DFT results

Formula & Space group & Method & Shear modulus G [GPa] & Young modulus [GPa] & Poisson's ratio (μ) & Calculated density [g/cm3] & Bulk modulus [GPa] & Universal anisotropy factor AU \\
\hline
Ca8Sn2Ge & #12 & r2SCAN meta-GGA & 15.5 & 39.2 & 0.26 & 2.93 & 25.3 & 2.5 \\